Calculated properties

WC run on Ga2NP (Cm), neutral N vacancy (site 2 of 3), 24-atom cell, from the pure elements (remark: doubtful: it includes the strain energy of another functional's geometry) finished: defect formation energy = 2.5 eV
r²SCAN run on Ag2Pd9Fe (P4/mmm), neutral interstitial H atom (H(i)), supercell size: 24 atoms, reference: pure elements (remark: doubtful: it includes the strain energy of another functional's geometry) finished: defect formation energy = -0.1 eV
PET-OMat-S (machine-learned potential) run on InPtCe (P-62m), neutral In antisite on the Pt site (In(Pt)) (next to 6 Ce and 3 In), supercell size: 27 atoms, reference: pure elements finished: defect formation energy = 2.1 eV
SevenNet-0 (machine-learned potential) run on AgGa4Al3 (P-1), neutral Al vacancy (12-fold site), 32-atom cell, from the pure elements finished: defect formation energy = 0.0 eV
GGA-PBEsol run on Al2MnTi (P4/mmm), neutral interstitial C atom (C(i)), supercell size: 32 atoms, reference: pure elements finished: defect formation energy = -0.7 eV
r²SCAN run on Ga3Ir2Ti3 (P-62m), neutral Ti antisite on the Ga site (Ti(Ga)), supercell size: 24 atoms, reference: pure elements finished: defect formation energy = 1.0 eV
r²SCAN run on NiCoCaGe2 (I-4m2), neutral native Ge interstitial (Ge(i)), supercell size: 25 atoms, reference: pure elements finished: defect formation energy = 3.2 eV
HSE06+D3(BJ) run on Pt3SnSSe7 (P3m1), neutral Pt vacancy (V(Pt)) (site 3 of 3), supercell size: 48 atoms, reference: pure elements (remark: doubtful: it includes the strain energy of another functional's geometry) finished: defect formation energy = 4.4 eV
r²SCAN run on Cu3SbSe4 (P-43m), neutral Sb vacancy (V(Sb)), supercell size: 32 atoms, reference: pure elements finished: defect formation energy = 2.0 eV
r²SCAN run on MoW6Nb (P4/mmm), neutral Mo antisite on the Nb site (Mo(Nb)), supercell size: 32 atoms, reference: pure elements finished: defect formation energy = 0.3 eV
r2SCAN+rVV10 run on TaK7As4 (Pmn21), neutral interstitial Kr atom (Kr(i)), supercell size: 24 atoms, reference: pure elements finished: defect formation energy = 1.3 eV
r²SCAN run on Zn5AuNi6 (P2/m), neutral Zn vacancy (V(Zn)) (next to 2 Au, 8 Ni and 2 Zn), supercell size: 24 atoms, reference: pure elements finished: defect formation energy = 2.2 eV